| crystal | system | method | remark | q for E_VBM ≤ EF ≤ E_CBM in a-InGa₃Zn₂O₈ [e] |
|---|---|---|---|---|
| regular Al atom (as a self-trapping site) near the interface of amorphous Al2O3 on amorphous InGa3Zn2O8 | interface 1, depth 1.8 Å into a-Al₂O₃, 4 oxygen neighbors | HSE06 | one site in one model; shallow levels aren't counted | 0.00 |